wurtzite aluminium nitride in #186, Li substitutional on Al (LiAl), charge -1, spin 1/2, about C3v symmetry, nucleus: Li with 4 N at 1.95 to 2.37 Å, part of the defect, 2.37 Å from the atom with the most spin by HSE06 => Np↑ − Np↓ in the atom's PAW sphere 0.001 electrons
monoclinic hafnium dioxide, N–S defect pair (NO–SO), charge 0, spin 1/2, on the O site with 4 Hf at a mean 2.20 Å and the O site with 3 Hf at a mean 2.08 Å, about C1 symmetry, nucleus: O with 4 Hf at 2.14 to 2.25 Å, 2.61 Å from the atom with the most spin by HSE06 (remark: this charge is never the stable one) => Np↑ − Np↓ in the atom's PAW sphere 0.018 electrons
monoclinic zirconium oxide, Mo substitutional on Zr (MoZr), charge -1, spin 3/2, about C1 symmetry, nucleus: O with 3 Zr at 2.13 to 2.26 Å and 1 Mo at 2.22 Å, 2.22 Å from the atom with the most spin by HSE06 => Np↑ − Np↓ in the atom's PAW sphere 0.018 electrons
hafnon (hafnium orthosilicate), Co substitutional on Hf (CoHf), charge 0, spin 5/2, about Cs symmetry, nucleus: O with 1 Si at 1.63 Å, 1 Co at 2.08 Å and 1 Hf at 2.25 Å, 2.08 Å from the atom with the most spin, mean of 2 alike by HSE06 => Np↑ − Np↓ in the atom's PAW sphere 0.087 electrons
cubic diamond (carbon), Mg–O defect pair (MgC–OC), charge +1, spin 3/2, about Cs symmetry, nucleus: O with 2 C at 1.42 Å and 1 Mg at 1.72 Å, part of the defect, 2.09 Å from the atom with the most spin by HSE06 (remark: the ground state is unsure) => Np↑ − Np↓ in the atom's PAW sphere 0.070 electrons
anatase titania in #141, Co substitutional on Ti (CoTi), charge +2, spin 3/2, about C1 symmetry, nucleus: O with 1 Co at 1.76 Å and 2 Ti at 2.02 to 2.08 Å, 1.76 Å from the atom with the most spin by HSE06 (remark: a lower, rearranged state exists) => Np↑ − Np↓ in the atom's PAW sphere 0.181 electrons
wurtzite gallium(III) nitride, Cd–P defect pair (CdGa–PN), charge 0, spin 1/2, about Cs symmetry, nucleus: N with 4 Ga at 1.94 to 1.96 Å, 3.17 Å from the atom with the most spin, mean of 2 alike by HSE06 => Np↑ − Np↓ in the atom's PAW sphere 0.034 electrons
beta-Ga2O3 in C2/m, Cl on O's site next to Li on Ga's site, charge 0, spin 1/2, on the Ga site with 4 O at a mean 1.84 Å and the O site with 3 Ga at a mean 1.91 Å, about C1 symmetry, nucleus: O with 3 Ga at 1.86 to 2.02 Å, 2.45 Å from the atom with the most spin by HSE06 => Np↑ − Np↓ in the atom's PAW sphere 0.140 electrons
zinc-blende InP in F-43m, N on P's site next to a vacancy of P, charge 0, spin 1/2, about C1 symmetry, nucleus: N with 4 In at 2.22 to 2.25 Å, part of the defect, 2.25 Å from the atom with the most spin by HSE06 (remark: this charge is never the stable one) => Np↑ − Np↓ in the atom's PAW sphere 0.052 electrons
rock salt magnesia, Ga–vacancy defect pair (GaMg–VMg), charge 0, spin 1/2, about Cs symmetry, nucleus: O with 5 Mg at 2.13 to 2.23 Å, with the most spin by HSE06 (remark: HSE06, which gave the structure, may spread the hole too far) => Np↑ − Np↓ in the atom's PAW sphere 0.621 electrons
alpha-quartz silicon dioxide in #154, Ge–Cu defect pair (Ge_Si–Cu_i), charge 0, spin 1/2, about C1 symmetry, nucleus: O with 1 Si at 1.60 Å and 1 Ge at 1.81 Å, 3.2 Å from the atom with the most spin by HSE06 (remark: this charge is never the stable one) => Np↑ − Np↓ in the atom's PAW sphere 0.095 electrons
bixbyite indium sesquioxide in #206, Ga–Zn defect pair (GaIn–ZnIn), charge 0, spin 1/2, on the In site with 6 O at a mean 2.18 Å and the In site with 6 O at a mean 2.19 Å, about C1 symmetry, nucleus: O with 1 Ga at 1.97 Å and 2 In at 2.20 to 2.23 Å, 2.74 Å from the atom with the most spin by HSE06 (remark: a lower, rearranged state exists) => Np↑ − Np↓ in the atom's PAW sphere 0.048 electrons
α-aluminium oxide in #167, C–Si defect pair (CO–SiAl), charge 0, spin 1/2, about C1 symmetry, nucleus: O with 4 Al at 1.86 to 1.97 Å, 2.73 Å from the atom with the most spin by HSE06 => Np↑ − Np↓ in the atom's PAW sphere 0.027 electrons
tetragonal rutile stannic oxide, Ga–N defect pair (GaSn–NO), charge -1, spin 1/2, about C2v symmetry, nucleus: N with 1 Ga at 2.03 Å and 2 Sn at 2.11 Å, part of the defect and with the most spin by HSE06 => Np↑ − Np↓ in the atom's PAW sphere 0.591 electrons
cubic yttrium(III) oxide in #206, Co substitutional on Y (CoY), charge -2, spin 1, on the Y site with 6 O at a mean 2.28 Å, about C1 symmetry, nucleus: O with 3 Y at 2.16 to 2.23 Å, 2.86 Å from the atom with the most spin by HSE06 => Np↑ − Np↓ in the atom's PAW sphere 0.012 electrons
alpha-quartz germanium oxide in #152, H–H defect pair (H_i–H_i), charge +1, spin 1/2, about C1 symmetry, nucleus: O with 1 H at 0.98 Å and 2 Ge at 1.80 to 2.19 Å, 2.19 Å from the atom with the most spin by HSE06 (remark: this charge is never the stable one) => Np↑ − Np↓ in the atom's PAW sphere 0.082 electrons
hafnium zirconate in #7, Ga–vacancy defect pair (GaHf–VO), polar orthorhombic phase, Hf and Zr in alternate (001) planes, charge +2, spin 1/2, on the O site with 2 Hf and 1 Zr at a mean 2.11 Å, about C1 symmetry, nucleus: O with 1 Ga at 1.93 Å and 2 Zr at 2.12 to 2.25 Å, 2.64 Å from the atom with the most spin by HSE06 => Np↑ − Np↓ in the atom's PAW sphere 0.035 electrons
hexagonal La2O3 in P-3m1, Si on La's site next to interstitial O, charge 0, spin 1/2, about C1 symmetry, nucleus: O with 1 Si at 1.65 Å and 3 La at 2.59 to 3.15 Å, part of the defect, 2.2 Å from the atom with the most spin by HSE06 (remark: this charge is never the stable one) => Np↑ − Np↓ in the atom's PAW sphere 0.347 electrons